{"formula": "Ge2Se3", "sg": "R-3m", "case": "P replacing Se (6-fold site), 1 in 21", "xc": "vdW-DF3-opt2", "density of states within about 0.4 eV of the Fermi level [states/eV per atom]": 0.416}